First-principles data

Crystal  Symmetry  Method  Mean atomic volume [A^3/atom]
Cr<sub>2</sub>CGe MAX phase  -  rSCAN  11.0
wurtzite SiGe  P63mc  r2SCAN meta-GGA  21.4
Sn6BiAs3  R-3m  DFT (PBEsol)  31.5
B20 iron monosilicide  -  DFT (PBEsol)  10.7